DFT results

## SbP2O7 (space group P21/c)
DFT (r2SCAN) results
electron density-of-states effective mass: 2.1 m_0
effective density of states at the conduction band edge at room temperature: 7.8e+19 cm⁻³
ΔE to next CB: 0.00 eV
hole effective mass m_h*: 31 m_0
density of states effective mass of holes: 15 m_0
effective density of states in the valence band at room temperature: 1.5e+21 cm⁻³

## CuGaP2Cl4 (space group Ccce)
r2SCAN+rVV10 results
a-axis hole mass m_h,a: 30 m_0
hole eff. mass (c direction): 37 m_0

## potassium bismuthide (space group P63cm)
r2SCAN+rVV10 results
formation energy: -0.5 eV per atom
expt.: K3Bi (P63/mmc): formation enthalpy = -226.4 kJ/mol

## LaGa2Al3 (space group C2/m)
DFT (r2SCAN) results
imaginary part of the interband dielectric function at 0.5 eV: 82
imaginary part of the interband dielectric function at 0.75 eV: 70
imaginary part of the interband dielectric function at 1 eV: 53
imaginary part of the interband dielectric function at 1.25 eV: 46
imaginary part of the interband dielectric function at 1.5 eV: 38
imaginary part of the interband dielectric function at 2 eV: 28